Calculated properties

| compound | symmetry | theory | mean distance from the In site to its 12 nearest neighbours [Å] |
|---|---|---|---|
| Pt2NiIn | C2/m | DFT (LDA) | 2.771 |
| In | C2/m | DFT (PBEsol) | 3.308 |